Computed values

DFT-r2SCAN run on CeNi4Sn [F-43m] finished: net moment = 0.14 μB per atom
r²SCAN, on the structure from r²SCANh run on Na3AgS2 [Ibam, No. 72] finished: electronic permittivity in r2SCAN = 3.81
r²SCAN+rVV10 run on BaS·8H2O [Amm2, No. 38] finished: density = 2.49 g/cm³, energy above competing phases = 31 meV/atom, cohesive energy = 3.67 eV/atom
DFT-r2SCAN run on CsFeGeO4 [C2] finished: net moment = 0.00 μB per atom